r²SCAN run on hexagonal SnMg₃ (P6₃/mmc, no. 194) finished: unscreened Drude plasma energy = 6.17 eV, smallest eigenvalue of the unscreened plasma frequency tensor = 5.82 eV, lowest-energy plasmon = 12.52 eV, −ε1/ε2 at 633 nm = 0.92, solar absorptivity of the opaque material = 24 %, luminous transmittance of a 10 nm thick film = 13 %